First-principles data

compound, case, functional, remark, "barrier to permeation (highest point of the easiest path through the glass, relative to the free gas) [eV]", "barrier to diffusion (highest point of the easiest path through the glass, relative to the lowest site) [eV]"
x = 1.75 composition of a-SiOₓ modeled by Si40O70, "one H2 molecule, diffusion bottleneck of a single cell, in an Si8O7 ring, centered 2.19 Å from the closest atom of the guest-free glass, closest contact d(H–O) = 2.22 Å", rev-vdW-DF2 on r2SCAN+rVV10 geometries, not checked against measurements; the glass is a bond-switching model, 0.45, 0.60